DFT results

transition-state theory on RPBE with PBEsol's prefactor run on one adsorbed bismuth atom at a step with a triangular microfacet (B type) on the (111) surface of palladium (remark: the same calculation in r2SCAN+rVV10 missed its lab check on barriers; the slab's magnetism may be an artefact; only a scale, as the barrier is under 3 kT) finished: on-terrace surface-diffusion hopping rate per path at 250 °C = 1.6e+11 s⁻¹, on-terrace surface-diffusion hopping rate per path at 400 °C = 2.6e+11 s⁻¹